DFT results

r²SCAN predicts that AcGaTeO₆ (P312) has a volume of 14 Å³/atom.
r²SCAN predicts that AgZn₃ (P6₃/mmc) has a volume of 15 Å³/atom.
r²SCAN gives LuCuSn (F-43m) a volume of 21 Å³/atom.
PBE predicts that ThSbTe (P4/nmm) has a volume of 30 Å³/atom.